| Compound | Symmetry | Functional | Average volume per atom [Å³/atom] |
|---|---|---|---|
| Zr2Hf3N5 | #166 | GGA-PBE | 11.9 |